Simulation summary

1. Ba6PtS5 (barium platinum sulfide) (space group C2/m, #12): DFT-PBEsol V/N 31.6 Å³ per atom
2. intermetallic Y2Au3AgGa4 (space group P-4m2, #115), neutral Au_{Ga} (site 3 of 3), 30-atom supercell, referenced to the pure elements: DFT-r2SCAN energy of formation 0.70 eV
3. W2MoGe3Si3 (space group Cm, #8), neutral V_{Si} (next to 3 Ge, 2 Mo, 2 Si and 3 W), 27-atom host supercell: r2SCAN+rVV10 near-Fermi-level density of states (DOS, window half-width ≈ 0.4 eV) 0.348 states/eV per atom
4. Sc2MnTeO8 (space group Cmmm, #65), Se_{Te}, 1 out of 4: DFT-r2SCAN substitution energy 2.83 eV
5. intermetallic PtAg3Zn4(110) surface (space group P4/mmm, #123), 10.2 Å thick film: optPBE-vdW (remark: doubtful) near-Fermi-level density of states (DOS, window half-width ≈ 0.2 eV) 0.372 states/eV per atom
6. NaNiAsO4 (space group P-1, #2), neutral O_{i}, 42-atom host supercell: DFT-HSE06 largest displacement of a host atom 1.042 Å
7. Na2CaP2O7 (space group P-1, #2), Si_{P} (site 2 of 2), 1 out of 8: DFT-PBEsol net magnetic moment of the simulation cell (spin only) 1 Bohr magnetons, max. atomic spin moment ms 0.267 Bohr magnetons
8. Hf4ZrS10 (space group C2/m): r2SCAN+D3(BJ) formation enthalpy -1.89 eV atom⁻¹
9. Co2HfSiGe (space group Cmcm, #63): DFT-HSE06 theoretical energy gap 0.00 eV
10. intermetallic Ba3Au4Cu2 (space group C2/m, #12): PET-OMAD-S (machine-learned potential) V/N 26.1 Å³ per atom
11. intermetallic Ir3Co2(10-11) surface (space group R-3m, #166), 6.9 Å thick film: DFT-PBEsol near-Fermi-level density of states (DOS, window half-width ≈ 0.2 eV) 1.434 states/eV per atom, spin polarisation of the electronic states near the Fermi level -18.66 %, max. atomic spin moment ms 1.731 Bohr magnetons
12. PtSSe (space group C2/m, #12), two-dimensional crystal, 4L: rVV10 cleavage energy 0.52 J m-2